Simulation summary

At the r2SCAN + T-matrix and Boltzmann transport level, palladium at the carbon position in 4H-silicon carbide (4H polytype, hexagonal (h) C site, charge +2, no free-carrier scattering, 1e20 defects/cm³, averaged over directions) (remark: this method missed its lab check on dopants that give free carriers; the defect's scattering is probably a little low) shows a reduction of the lattice thermal conductivity at 300 K of 64 % and an added thermal resistivity at 300 K of 4.1 m K/kW.